Calculated properties

Q: What does HSE give for titanium orthosilicate (No. 14)?
A: The a-axis lattice constant is 5.194 Å, the b lattice parameter is 4.380 Å, the cell parameter along the c axis is 5.153 Å, the crystallographic density Dx is 4.321 g/cm3, the mean NN distance is 1.792 Å and the β (conventional cell) is 113.4 °.